LuCuO₂ (space group R3̄m, No. 166), under biaxial strain of -1% in the (101̄0) plane | r²SCAN+D3(BJ)-ATM | energy relative to the unstrained cell 2.721 meV/atom | mean in-plane stress, positive in tension -3.063 GPa